| crystal | symmetry | system | theory | valence band maximum below the vacuum level [eV] |
|---|---|---|---|---|
| ordered BeSe0.5Te0.5(110) slab | I-42d, #122 | thickness t = 7.6 Å | PBEsol+D3 | 5.65 |